Simulation summary

GGA-PBEsol predicts that Hg3STe2 (P-3m1) (on the lattice of Cd3STe2) has a mean nearest-neighbour distance of 2.869 Å and an average of the 6 shortest interatomic distances from the Hg site of 2.909 Å.